{"compound": "BeZn4SeTe4", "space_group": "Imm2", "system": "+1.5% (100) biaxial strain", "method": "r²SCAN", "volume [Å³/atom]": 27}